Simulation summary

At the r2SCAN+U+rVV10 level, the (010) surface of In2CrTiF8 (P-1) (ending in half a plane of In over 2 F, from the bulk band edges) shows an ionization potential of 4.74 eV.